DFT results

At the PBEsol on HSE06 geometries level, the Ti–O complex (Ti_In–Oᵢ) in bixbyite In₂O₃ (Ia3̄, cubic) (charge +2, spin 1/2, on the In site with 6 O at a mean 2.19 Å, about C1 symmetry, nucleus: In with 6 O at 2.08 to 2.29 Å, 3.21 Å from the atom with the most spin) shows a quadrupole coupling eQVzz/h of ¹¹⁵In of 166 MHz and a net spin on the atom (in its Voronoi cell) of -0.001 electrons.